First-principles data

Formula, Symmetry, Theory, Remark, Formation energy from the elements [eV/atom]
rhombohedral ScInO₃, #155, DFT (LDA), doubtful: it includes the strain energy of another functional's geometry, -2.86
V2W2S7Se, Pm, optB88-vdW, -, -0.98
defect chalcopyrite cadmium indium selenide, -, DFT-r2SCAN, -, -0.73
monoclinic BaNi₂As₂, #12, DFT-PBEsol, doubtful: it includes the strain energy of another functional's geometry, -0.67